First-principles data

[r²SCAN] B₂Nb (space group P6/mmm), Geᵢ diffusion: Ge magnetic moment in the lowest-energy configuration = 0 μB, defect relaxation volume in the ground state = 22.1 Å^3, d_min(Ge-B) in the lowest-energy configuration = 1.99 Å